Calculated properties

At the HSE06-D3(BJ)//r2SCAN+rVV10 level, the reaction SiHCl* → Si* + HCl(g) (elimination from an adsorbed fragment; the group's Cl leaves with one of its own H atoms) bridging the two atoms of one dimer (Ge and Ge) on otherwise bare Si(001)-2×1 with a single-atomic-layer Ge termination (2.36 nm² surface cell) (remark: not checked against measurements) shows an energy barrier of 2.21 eV, an Ea,rev (from an intermediate) of 0.68 eV and an Ea,overall incl. desorption (largest energy increase from any state to a later one) of 2.27 eV.